Task: estimate the r2SCAN molecular dynamics result for one impact of a neutral 14.3 eV Xe atom on bare Pt(111) slab (incident at 45° from the normal, on a line that passes 1.34 Å from Pt at the top and 1.03 Å from Pt at the top, slab at 0 K, depths below the host's highest atom, negative above it) (remark: one trajectory, not a mean).
Answer: gain in potential energy (at 89.4 fs) 4.92 eV, gain in potential energy (at 97 fs) 5.84 eV, gain in potential energy (at 131.4 fs) 4.58 eV, gain in potential energy (at 173.1 fs) 3.68 eV, gain in potential energy (at 213 fs) 4.12 eV and gain in potential energy (at 253.1 fs) 3.83 eV

Q: What does r2SCAN molecular dynamics give for one impact of a neutral 50 eV Ar atom on bare Si(100)-p(2×2) surface with asymmetric dimers (incident at 30° from the normal, on a line that passes 0.40 Å from Si 0.7 Å below the top and 1.33 Å from Si 1.4 Å below the top, slab at 0 K, depths below the host's highest atom, negative above it) (remark: one trajectory, not a mean)?
A: The gain in potential energy (at 243.5 fs) is 17.38 eV and the gain in potential energy (at 369.5 fs) is 12.73 eV.

Q: What does r2SCAN molecular dynamics give for one impact of a neutral 5 eV H atom on rearranged form of amorphous SiO2 with F (incident along the normal, on a line that passes 0.56 Å from F 1.4 Å below the top and 0.92 Å from Si 2.3 Å below the top, slab at 0 K, depths below the host's highest atom, negative above it) (remark: one trajectory, not a mean; a learned potential made the glass)?
A: The gain in potential energy (at 13 fs) is 0.65 eV, the gain in potential energy (at 15.3 fs) is 0.30 eV, the gain in potential energy (at 22 fs) is 0.40 eV, the gain in potential energy (at 29.2 fs) is 1.05 eV, the gain in potential energy (at 37.5 fs) is 3.64 eV and the gain in potential energy (at 46.2 fs) is 0.51 eV.

Task: estimate the r2SCAN molecular dynamics result for the recoil ejection of Ge from the surface of clean Si$_{0.5}$Ge$_{0.5}$(100) with the p(2×2) buckled-dimer reconstruction (kick along the outward normal to the Ge atom, which has 2 Ge-Ge and 1 Ge-Si bonds to the surface and is outermost, 1.22 nm² cell at 0 K, one trajectory after a recoil of 7.518 eV).
Answer: gain in potential energy (at 13.26 fs) 0.82 eV, gain in potential energy (at 24.39 fs) 2.04 eV, gain in potential energy (at 39.78 fs) 3.39 eV, gain in potential energy (at 58.18 fs) 4.27 eV, gain in potential energy (at 75.94 fs) 4.78 eV and gain in potential energy (at 99.55 fs) 5.35 eV